intermetallic LaTaNbIr₂ (F222, orthorhombic) by MACE-MPA-0 (machine-learned potential) → highest zone-centre vibration of the computed cell 214.9 cm⁻¹, energy of mixing from LaTa2Ir2 and LaNb2Ir2 in the I4/mmm structure 0.883 meV/atom
Pt₂IBr₃ (P1, triclinic) by r²SCAN → highest zone-centre vibration of the computed cell 236.1 cm⁻¹, energy of mixing from PtI2 and PtBr2 in the P21/c structure 4.879 meV/atom